Task: estimate the r2SCAN result for SrNiPdSn2 (I-4m2).
Answer: formation energy -0.53 eV atom⁻¹

Q: What does r2SCAN give for VMn6Al5 intermetallic (Immm)?
A: The plasma frequency is 3.96 eV, the Fermi velocity v_F (rms) is 3.90 ×10⁵ m/s, the λ × ρ_0 is 14.5 ×10⁻¹⁶ Ω m², the lowest plasma frequency ω_p is 3.46 eV, the maximum Drude plasma frequency is 4.22 eV and the product of resistivity and electron mean free path along the most favourable axis is 12.7 ×10⁻¹⁶ Ω m².

Q: What does r²SCAN+U give for calcium iron oxide (CaFe3O5) (Cmcm)?
A: The electron effective mass along a is 6.7 mₑ, the c-axis electron effective mass is 36 mₑ and the electron effective mass along the b axis is 46 mₑ.

Task: estimate the r2SCAN result for Nb4CoSi (P4/mcc).
Answer: formation energy -0.35 eV atom⁻¹

Q: What does r2SCAN give for titanium nickel arsenide (Ti3Ni4As4) (I-42m)?
A: The second-order elastic constant C11 is 225 GPa, the second-order elastic constant C12 is 104 GPa, the second-order elastic constant C13 is 102 GPa, the second-order elastic constant C33 is 225 GPa, the second-order elastic constant C44 is 82.1 GPa and the second-order elastic constant C66 is 88.4 GPa.

Task: estimate the r²SCAN+rVV10 result for samarium tritelluride (Cmcm).
Answer: Re ε_r at 633 nm wavelength -2.6 and imaginary relative permittivity (2nk) at 633 nm 2.7

Task: estimate the r2SCAN result for Dy1 P1 S4 (I4_1/acd).
Answer: shear modulus of elasticity 25.6 GPa, Young's modulus 64.7 GPa, Poisson ratio 0.26, volumetric mass density 3.90 g/cm^3, incompressibility K 45.2 GPa and universal anisotropy 0.25

Q: What does r2SCAN give for Mg14ZnSn intermetallic (P-6m2)?
A: The resistivity × MFP, worst axis is 14.9 ×10⁻¹⁶ Ω m².

Task: estimate the r²SCAN+rVV10 result for Ba(OH)I·4H2O (P-1).
Answer: second-order elastic constant C11 47.7 GPa, second-order elastic constant C12 19.4 GPa, second-order elastic constant C13 25.2 GPa, second-order elastic constant C22 37.5 GPa, second-order elastic constant C23 20.5 GPa and second-order elastic constant C33 43.7 GPa

Task: estimate the r2SCAN result for Cl4 H3 K1 (R-3c).
Answer: avg. Bader charge (K) 0.89 e, avg. Bader charge (H) 0.40 e and avg. Bader charge (Cl) -0.52 e

Q: What does r2SCAN give for Ti2PdPtSn2 intermetallic (Pm)?
A: The density-of-states mass of conduction electrons is 1.4 mₑ, the CB effective density of states at 300 K is 4e+19 cm^-3, the energy separation to the next conduction band is 0.10 eV, the hole eff. mass is 1.4 mₑ, the hole density-of-states effective mass is 4.0 mₑ and the effective density of states for holes at T = 300 K is 2e+20 cm^-3.

Task: estimate the r2SCAN result for AgZrVO5 (C2/c).
Answer: calculated energy gap 2.27 eV

Task: estimate the r2SCAN result for AuIn3Sn intermetallic (C2/m).
Answer: formation energy -0.06 eV atom⁻¹

Q: What does r2SCAN give for Ca2Pd3AuAl4 (P-4m2)?
A: The spectral extent of optical hyperbolicity is 0.00 eV and the mean imaginary dielectric constant ε₂ due to interband transitions at wavelengths of 800 to 2500 nm is 46.

Q: What does r²SCAN+SOC give for C6H16Br2GeP2 (C2/c)?
A: The valence-band spin splitting is 0.00 meV, the VB spin-splitting coefficient α is 0.00 eV Å, the energy separation of the spin-split conduction bands is 0.00 meV and the spin-splitting coefficient α_CB is 0.00 eV Å.

Task: estimate the r2SCAN result for Mg2ZrIr2 (Cmmm).
Answer: formation energy -0.58 eV atom⁻¹

Q: What does r2SCAN give for Br1 O2 Pb1 Sb1 (Cmcm)?
A: The per-atom electron population of the occupied Pb(6s) states is 1.9, the band center ε_6s − E_VBM of occupied Pb states is -6.12 eV, the per-atom electron population of the occupied Pb(6p) states is 1.0, the band center ε_6p − E_VBM of occupied Pb states is -3.25 eV, the per-atom electron population of the occupied Sb(5s) states is 1.6 and the band center ε_5s − E_VBM of occupied Sb states is -6.45 eV.

Task: estimate the r2SCAN result for Y3Zn4Ga4 intermetallic (Immm).
Answer: resistivity × MFP, worst axis 37.2 ×10⁻¹⁶ Ω m²

Q: What does r2SCAN give for Pt2HfGe (Cmcm)?
A: The plasma frequency is 3.98 eV, the Fermi velocity v_F (rms) is 4.94 ×10⁵ m/s, the λ × ρ_0 is 16.0 ×10⁻¹⁶ Ω m², the lowest plasma frequency ω_p is 2.53 eV, the maximum Drude plasma frequency is 4.71 eV and the product of resistivity and electron mean free path along the most favourable axis is 12.2 ×10⁻¹⁶ Ω m².

Q: What does r2SCAN give for C1 Se1 Te2 Y4 (P2/m)?
A: The interband ε_2 at 3 eV is 5.7 and the interband ε_2 at 5 eV is 9.3.

Q: What does HSE06 give for C13H16O3Si (Cc)?
A: The calculated energy gap is 3.90 eV.

Task: estimate the r2SCAN result for Ca3Au8Bi intermetallic (R3m).
Answer: formation energy -0.56 eV atom⁻¹

Task: estimate the r2SCAN result for Pd3AuGa (P-1).
Answer: average volume per atom 15.4 Å³ per atom

Task: estimate the r²SCAN+U result for strontium titanium oxide (SrTi4O8) (C2/m).
Answer: electron effective mass m* 2.80 mₑ